{"compound": "RbK2YbV2O8", "space_group": "P-3m1", "method": "r2SCAN", "m(Yb) [μB]": 0.94}
{"compound": "CuRhSe4", "space_group": "C2/m", "method": "r2SCAN", "unscreened plasma frequency [eV]": 2.66, "rms electron group velocity at E_F [×10⁵ m/s]": 4.51, "product of resistivity and mean free path [×10⁻¹⁶ Ω m²]": 33.6, "minimum unscreened plasma frequency [eV]": 1.97, "maximum Drude plasma frequency [eV]": 2.95, "figure of merit ρλ along the optimal transport axis [×10⁻¹⁶ Ω m²]": 29.1}